formula & symmetry & case & functional & remark & result & measured \\
\hline
As1 P1 Sr3 & Pnma, #62 & - & G0W0 with spin-orbit coupling & - & calculated E_g 1.77 eV & - \\
Cr3 Mo1(131) & Cmcm, #63 & - & r2SCAN & - & surface energy per unit area 2.95 J/m2 & - \\
chalcopyrite AgInS2 & I-42d & - & HSEsol & without LO-TO splitting & ω_max(Γ) 338 1/cm & - \\
O4 Pt1 Se1 & P42/m, #84 & - & r2SCAN & - & ΔE_f -0.49 eV per atom & - \\
Ac1 Rh6 Sn4 & P-6m2, #187 & - & the Boltzmann equation for a metal (on r²SCAN's electron-phonon coupling, with PBEsol's spin-orbit correction) & - & electron λ_mfp (300 K, r2SCAN, any SOC correction applied) 9.1 nm; phonon-limited electrical resistivity at 300 K 26.31 μΩ cm; line resistivity at 8 nm linewidth and 300 K (square cross-section, r2SCAN with any spin-orbit coupling correction) 51.7 μΩ cm; Drude relaxation time at 300 K (r2SCAN, with any spin-orbit correction) 18.1 fs; ratio of worst-direction to best-direction resistivity in r2SCAN, after any SOC correction 1.19; lowest principal value of ρ_e-ph at 300 K from r2SCAN with any correction for spin-orbit interaction 24.90 μΩ cm & - \\
Ag3 Ba4 Mn2 O4 S4 & Ibam, #72 & - & r2SCAN & - & shear modulus 41 GPa; E 104 GPa & - \\
O6 Si2 Ti1 & C2/c, #15 & - & HSE06 & without LO-TO splitting & ω_max(Γ) 1140 1/cm & - \\
Y2Mo3Si4 & P21/c & - & r²SCAN, for the best-conducting or the mean polarisation & - & energy of the lowest-lying plasmon mode for the most conducting or the mean polarization 18.53 eV & - \\
Sr3Al2As4 & C2/c & - & r2SCAN & - & density 4.21 g/cc; energy relative to competing phases -39 meV atom⁻¹; E_coh 3.84 eV per atom & density = 4.259 g/cm³ (monoclinic, 200 K, from X-ray cell) \\
YAB (YAl3(BO3)4) & R32 & - & r2SCAN & - & B_0 205 GPa & - \\
L12 Ni3Ge & Pm-3m & - & r2SCAN & - & average volume per atom 11.0 Å^3/atom & - \\
CuInTeS & I212121 & - & r²SCAN+rVV10 & - & total magnetic moment per atom 0.00 μ_B/atom & - \\
Ba3 Cd2 Li5 & P4/mbm, #127 & - & anisotropic Eliashberg theory in r²SCAN & - & r2SCAN superconducting critical temperature from the anisotropic Eliashberg equations with any spin–orbit coupling (SOC) correction applied 0.8 K & - \\
Mg3Ta6O11 & P-3m1 & - & r²SCAN+rVV10 & - & maximum acousto-optical figure of merit n⁶p²/(ρv³) for longitudinal sound waves 6.47 10⁻¹⁵ s³/kg; largest Brillouin scattering figure of merit n⁷p²/ρv 86.0 10⁻⁹ m² s/kg; pressure coefficient of the mean refractive index 2.02 10⁻³ per GPa; maximum stress-optic constant C 7.34 per TPa & - \\
Al1 Na1 P2 S6 & Fdd2, #43 & - & DD-RSH-CAM & - & calculated E_g 4.66 eV & - \\
ZnInGaSe4 & I-4 & (100) surface & r²SCAN+rVV10 & - & surface energy per unit area 0.62 J/m2 & - \\
O5 Sc2 Ti1 & Pnma, #62 & - & Boltzmann equation in r²SCAN & - & average phonon broadening relative to mode frequency at 300 K from the BTE with the r2SCAN functional 14.40 % & - \\
Ba1 Bi1 Pd1 & Pnma, #62 & - & r2SCAN & - & B_0 48 GPa & - \\
Fe7Ge4 & Cmcm & - & r2SCAN & - & density 7.98 g/cc; energy relative to competing phases 92 meV atom⁻¹; E_coh 4.35 eV per atom; D(E_F) 0.54 per eV per atom & - \\
La1 Mg1 O6 Sb1 Sr1(001) & Pc, #7 & - & r2SCAN & may be polar & surface energy per unit area 1.56 J/m2 & - \\
Ba5Al6O14 & Cmc21 & (001) surface & r2SCAN & may be polar & surface energy per unit area 0.91 J/m2 & - \\
Ag4 Ca2 Sr1 & Immm, #71 & - & r2SCAN & - & total magnetic moment per atom 0.00 μ_B/atom & - \\
As7 Ge4 In1 Rb2 & Cm, #8 & - & r2SCAN & - & density 4.54 g/cc; energy relative to competing phases 37 meV atom⁻¹; E_coh 3.09 eV per atom; D(E_F) 0.08 per eV per atom & - \\
Cd1 S5 Zn4 & P3m1, #156 & - & r2SCAN & - & largest principal value of the r2SCAN BTE lattice thermal conductivity tensor at 300 K 13.09 W/(m K) & - \\